crystal & space group & functional & result \\
\hline
orthorhombic Dy2Ni2Al & No. 71 & DFT-r2SCAN & optical absorption per unit volume of a small spherical particle in water between 400 and 700 nm 18 μm²/μm³; optical absorption per unit volume of a small spherical particle in water between 700 and 1350 nm 5.3 μm²/μm³ \\
tetragonal MgTiPd4Zn2 & No. 123 & DFT-r2SCAN & unscreened plasma energy of the conduction electrons 4.91 eV; smallest principal value of unscreened ħω_p 3.67 eV; fraction of incident sunlight absorbed by an opaque specimen 41 %; visible light transmittance of a 10 nm film 22 %; spectral width of the indefinite-permittivity range 0.00 eV; average imaginary part of the interband relative permittivity (800–2500 nm) 25 \\
TiTaMo & C2/m & DFT-r2SCAN & spectral width of the indefinite-permittivity range 0.00 eV; average imaginary part of the interband relative permittivity (800–2500 nm) 58 \\
CaRh2Ga2 & I4/mmm & DFT-r2SCAN & minimum rhodium–gallium bond distance d_min 2.44 Å; minimum calcium–rhodium bond distance d_min 3.27 Å \\
FeRuPtGa & F-43m & DFT-r2SCAN & real part of the dielectric function at 633 nm 13; ε″(633 nm) 26 \\
orthorhombic CuMg2F6 & No. 64 & DFT-r2SCAN & ΔE_f -3.08 eV atom⁻¹ \\
monoclinic C13H9N3O5 & No. 4 & r2SCAN+rVV10 & cell volume per atom 9.5 Å³ per atom \\
orthorhombic ScNbCo2Bi2 & No. 31 & DFT-r2SCAN & m_e*[001] 1.2 mₑ; electron mass parallel to the a-axis 1.7 mₑ; b-axis electron effective mass 2.1 mₑ \\
monoclinic CoNi8Rh4 & No. 12 & DFT-r2SCAN & C11 366 GPa; C12 176 GPa; C13 132 GPa; C22 292 GPa; C23 191 GPa; C33 356 GPa \\
monoclinic PdCu2 & No. 12 & DFT-r2SCAN & mean Pd Bader volume 15.6 Å³; mean Cu Bader volume 11.3 Å³ \\
monoclinic LiSr3IrO6 & No. 15 & DFT-r2SCAN & EFG tensor eigenvalue V_zz for Li -0.10 ×10²¹ V/m²; electric field gradient asymmetry η at the lithium nucleus 0.89; magnitude of C_Q(Li) 0.097 MHz; highest NQR transition frequency for Li 0.054 MHz \\
rhombohedral Ba3Cr(BO3)3 & No. 148 & DFT-HSE06 & calculated direct gap E_g^dir 4.73 eV \\
monoclinic Fe(HF2)F2 & No. 15 & r2SCAN+U+rVV10 & EFG tensor eigenvalue V_zz for Fe -1.92 ×10²¹ V/m²; electric field gradient asymmetry η at the iron nucleus 0.39; EFG tensor eigenvalue V_zz for H 0.96 ×10²¹ V/m²; electric field gradient asymmetry η at the hydrogen nucleus 0.12; magnitude of C_Q(H) 0.066 MHz; highest NQR transition frequency for H 0.052 MHz \\
Sc3Mg2Ru & Cmmm & DFT-r2SCAN & mean Sc Bader volume 14.2 Å³; mean Mg Bader volume 21.5 Å³; mean Ru Bader volume 39.5 Å³ \\
rhombohedral Li2TlInF6 & No. 148 & DFT-HSE06 & calculated direct gap E_g^dir 6.11 eV; calculated band gap with SOC 5.62 eV; calculated smallest direct gap including spin–orbit coupling (SOC) 5.97 eV \\
NaLi3SiO4 & I41/a & r2SCAN shifted to the HSE06 gap & direct absorption onset at α = 1 μm⁻¹ 7.18 eV; calculated optical absorption onset relative to E_g 0.71 eV; direct absorption onset at α = 10 μm⁻¹ 7.58 eV; 589 nm absorption coefficient due to k-conserving transitions 0.00 per μm; ideal solar cell efficiency η (thickness L = 0.5 μm, direct absorption) 0.0 % \\
orthorhombic LaRhSn2 & No. 63 & DFT-r2SCAN & mean La Bader volume 23.3 Å³; mean Rh Bader volume 22.1 Å³; mean Sn Bader volume 24.9 Å³ \\
RbK5As2 & P3m1 & r2SCAN+rVV10 shifted to the HSE06 gap & ordinary refractive index at 589 nm 3.20; refractive index along the c axis at 589 nm 3.39 \\
monoclinic Te & No. 12 & r2SCAN+rVV10 & Te 5s projected DOS at the Fermi level (states/eV per Te atom) 0.009; Te 5p projected DOS at the Fermi level (states/eV per Te atom) 0.15 \\
rhombohedral Cs2PbNb6Cl18 & No. 148 & r2SCAN+rVV10 & DOS-weighted average of E − E_VBM over occupied Nb 4d states -3.10 eV; Cl 3p orbital occupancy per atom 5.4; DOS-weighted average of E − E_VBM over occupied Cl 3p states -4.28 eV \\
orthorhombic Fr2Cu2VTe4 & No. 21 & r2SCAN+rVV10 & Cu 3d projected DOS at the Fermi level (states/eV per Cu atom) 0.11; V 3d projected DOS at the Fermi level (states/eV per V atom) 1.34; Te 5s projected DOS at the Fermi level (states/eV per Te atom) 0.004; Te 5p projected DOS at the Fermi level (states/eV per Te atom) 0.19 \\
BaPt2SnSb & P21/m & DFT-r2SCAN & Drude plasma frequency 4.47 eV; RMS Fermi velocity 6.37 ×10⁵ m/s; electrical resistivity times electron MFP 16.7 ×10⁻¹⁶ Ω m²; lowest plasma frequency ω_p 3.70 eV; largest principal value of ω_p 4.84 eV; resistivity × MFP along the best axis 13.9 ×10⁻¹⁶ Ω m² \\
AmCl5 & P-1 & r2SCAN+rVV10 & electron density-of-states effective mass 1.8 mₑ; effective density of states at the conduction band edge at 300 K 6.1e+19 per cm³; CB1–CB2 separation within the CBM spin channel 1.81 eV; energy separation to the opposite-spin conduction band minimum 1.78 eV; hole effective mass 2.2 mₑ; valence-band density-of-states effective mass 2.2 mₑ \\
LiYW2O8 & P2/c & DFT-r2SCAN & CBM effective mass 5.20 mₑ \\